{"formula": "Ta diffusion along the coincidence interface between Cu (111) and the (0001) face of β-Si3N4", "case": "matched at 9:1 surface cells, rotated by 0°, Si3N4 strained by -0.3% and -0.3%", "xc": "r2SCAN meta-GGA", "remark": "this method missed its lab check; an idealized interface", "migration barrier of the pair of substitutional Ta and a vacancy on Cu sites (along [-101]) [eV]": 1.30, "migration barrier of the pair of substitutional Ta and a vacancy on Cu sites (along [1-21]) [eV]": 1.30, "migration barrier of the Ta interstitial or interstitialcy (along [-101]) [eV]": 1.34, "migration barrier of the Ta interstitial or interstitialcy (along [1-21]) [eV]": 1.34}